Simulation summary

Zr2TiN in #194 | PET-OMAD-S (machine-learned potential) | lowest optical phonon frequency at Γ (imaginary shown as negative): 46.11 cm⁻¹